DFT results

At the RPA@r²SCAN level, MoWPt4 (C2/m) shows a formation energy referenced to the Immm phases of WPt2 and MoPt2 of 2.609 meV/atom.